DFT results

Calculations on the reaction BuSH → SBu* + H* (by S-H scission; BuSH = butanethiol) on hydroxylated (-111) surface of monoclinic HfO2 with terminal and bridging OH coverages of 2.3 and 2.3 nm⁻², respectively (1.31 nm² surface unit cell, gas-phase pressure of 10 Pa) with transition-state theory on rev-vdW-DF2//r2SCAN+rVV10 (remark: this method missed its lab check on sticking probabilities; with estimated vibrations) yield a log10(k/s⁻¹) from the adsorbed state at 250 °C of 12.2.
With transition-state theory on ωB97M-V//r2SCAN+rVV10, we obtain for the reaction O-[C10H23Si]* + Hf(NMe2)4 → O-Hf(NMe2)3* + [C10H23Si]NMe2 (Hf(NMe2)4 = tetrakis(dimethylamido)hafnium) at a full inhibitor layer of (dimethylamino)dimethyl(octyl)silane (bound by SiMe2(nOct)(NMe2) + H* → SiC10H23* + C2H7N; 2.8 per nm²) on amorphous SiO2 surface with an OH density of 4.1 nm⁻² (1.45 nm² surface unit cell, gas-phase pressure of 10 Pa) (remark: not checked against measurements; one patch of a glass that a learned potential made; the slab has a lower form; with estimated vibrations) a log10(k/s⁻¹) from the adsorbed state at 250 °C of -15.2.
Calculations on the reaction C6H11O* + H2 → C6H12O + H* at a full inhibitor layer of 3-hexyne (bound by hexyne + H* → C6H11*; 2.7 per nm²) on amorphous MoO3 slab with a surface OH density of 4.1 per nm², modeling the native oxide on molybdenum (1.46 nm² surface unit cell, gas-phase pressure of 10 Pa) with transition-state theory on rev-vdW-DF2//r2SCAN+rVV10 (remark: r2SCAN+rVV10 missed its lab check on layers' densities and losses; one patch of a glass that a learned potential made; with estimated vibrations) yield a log10(k/s⁻¹) from the adsorbed state at 250 °C of -8.9.
With transition-state theory on r2SCAN+rVV10, we obtain for the reaction Co(CO)3(NO) → Co(CO)3* + NO* at a full inhibitor layer of butanethiol (bound by BuSH → C4H9S* + ½ H2; 5.6 per nm²) on TiN (100), bare (1.78 nm² surface unit cell, gas-phase pressure of 10 Pa) (remark: not checked against measurements; from a constrained structure, not a true saddle; its electronic state is in doubt; other bonds change too; the inhibitors move aside, over an unknown barrier; the reference layer relaxed to a lower form; the top is only an upper limit; the top may be a constrained point on the way into the layer; with estimated vibrations) a log10(k/s⁻¹) from the adsorbed state at 250 °C of -10.7.
With transition-state theory on rev-vdW-DF2//r2SCAN+rVV10, we obtain for the reaction O-H* + Ru(chd)(CO)3 → O-Ru(CO)3(chd·H)* (Ru(chd)(CO)3 = tricarbonyl(1,3-cyclohexadiene)ruthenium) on disordered RuO2 adlayer on Ru(0001) with surface OH coverage of 3.8 per nm² (model of native RuOx on Ru) (1.57 nm² surface unit cell, gas-phase pressure of 10 Pa) (remark: this method missed its lab check on sticking probabilities; a lower, reacted state exists; its electronic state is in doubt; one patch of a glass that a learned potential made; other bonds change too; with estimated vibrations) a log10(k/s⁻¹) from the adsorbed state at 250 °C of 0.5.
With transition-state theory on rev-vdW-DF2//r2SCAN+rVV10, we obtain for the reaction Mo(MeCp)(CO)2(NO) → O* + C8H7MoNO2* (Mo(MeCp)(CO)2(NO) = dicarbonyl(methylcyclopentadienyl)(nitrosyl)molybdenum) at a full inhibitor layer of butanethiol (bound by BuSH → C4H9S* + ½ H2; 6.1 per nm²), less one molecule per cell, on clean (110) surface of tungsten (1.48 nm² surface unit cell, gas-phase pressure of 10 Pa) (remark: not checked against measurements; from a constrained structure, not a true saddle; the inhibitors move aside, over an unknown barrier; the reference layer relaxed to a lower form; the top may be a constrained point on the way into the layer; with estimated vibrations) a log10(k/s⁻¹) from the adsorbed state at 250 °C of -8.1.
Calculations on the reaction Mo(NtBu)2(NMe2)* + H2 → MoH(NtBu)(NHtBu)(NMe2)* on β-Si3N4(0001) with 6.0 OH and 6.0 NH per nm², carrying the product of O-H* + Mo(NtBu)2(NMe2)2 → O-Mo(NtBu)2(NMe2)* + HNMe2 (1.50 nm² surface unit cell, gas-phase pressure of 10 Pa) with transition-state theory on rev-vdW-DF2//r2SCAN+rVV10 (remark: not checked against measurements; a lower path may exist; the precursor's own reaction is doubtful; the slab has a lower form; with estimated vibrations) yield a log10(k/s⁻¹) from the adsorbed state at 250 °C of -4.0.
Calculations on the reaction RuO4 → RuO3* + O* at a full inhibitor layer of octylphosphonic acid (bound by OctPO3H2 → PC8H18O3* + ½ H2; 5.7 per nm²) on clean (0001) surface of ruthenium (1.57 nm² surface unit cell, gas-phase pressure of 10 Pa) with transition-state theory on rev-vdW-DF2//r2SCAN+rVV10 (remark: not checked against measurements; from a constrained structure, not a true saddle; its electronic state is in doubt; the top may be a constrained point on the way into the layer; with estimated vibrations) yield a log10(k/s⁻¹) from the adsorbed state at 250 °C of -17.6.
Calculations on the reaction Ru(chd)(CO)2* + H2 → RuH(CO)2(chd·H)* (and then RuC8H10O2 leaves to the gas) on amorphous Ta2O5 with 4.7 OH per nm², carrying the product of Ru(chd)(CO)3 → Ru(chd)(CO)2* + CO (1.27 nm² cell, gas at 10 Pa) with transition-state theory on ωB97M-V//r2SCAN+rVV10 (remark: not checked against measurements; a higher saddle may lie on the way; a lower path may exist; one patch of a glass that a learned potential made; the precursor's own reaction is doubtful; the saddle may be that of another motion; the slab has a lower form) yield a log10(k/s⁻¹) from the adsorbed state at 250 °C of 3.4.
Calculations on the reaction [C6H6N]* + CoCp(CO)2 → C5H5* + [C6H6N]Co(CO)2 (CoCp(CO)2 = dicarbonyl(cyclopentadienyl)cobalt) at a full inhibitor layer of aniline (bound by aniline → C6H6N* + ½ H2; 5.4 per nm²) on clean (111) surface of copper (1.48 nm² surface unit cell, gas-phase pressure of 10 Pa) with transition-state theory on optB88-vdW//r2SCAN+rVV10 (remark: not checked against measurements; from a constrained structure, not a true saddle; the top may be a constrained point on the way into the layer; with estimated vibrations) yield a log10(k/s⁻¹) from the adsorbed state at 250 °C of -61.4.
Calculations on the reaction O-H* + HfCl4 → O-HfCl3* + HCl at a full inhibitor layer of bis(dimethylamino)dimethylsilane (bound by SiMe2(NMe2)2 + H* → SiC4H12N* + C2H7N; 1.8 per nm²) on amorphous Al2O3 surface with an OH density of 7.2 nm⁻² (1.11 nm² surface unit cell, gas-phase pressure of 10 Pa) with transition-state theory on ωB97M-V//r2SCAN+rVV10 (remark: not checked against measurements; a lower path may exist; from a constrained structure, not a true saddle; one patch of a glass that a learned potential made; the slab has a lower form; the top may be a constrained point on the way into the layer; with estimated vibrations) yield a log10(k/s⁻¹) from the adsorbed state at 250 °C of -1.3.
Calculations on the reaction Hf(NMe2)4 → Hf(NMe2)3* + NMe2* (Hf(NMe2)4 = tetrakis(dimethylamido)hafnium) at a full inhibitor layer of aniline (bound by aniline → C6H6N* + ½ H2; 3.9 per nm²), less one molecule per cell, on bare c-TaN(100) (distorted) (1.54 nm² surface unit cell, gas-phase pressure of 10 Pa) with transition-state theory on rev-vdW-DF2//r2SCAN+rVV10 (remark: not checked against measurements; a structure isn't fully relaxed; an upper limit; from a constrained structure, not a true saddle; its electronic state is in doubt; the ideal slab's distortion is peculiar to this cell; the true top may be higher; with estimated vibrations) yield a log10(k/s⁻¹) from the adsorbed state at 250 °C of -23.7.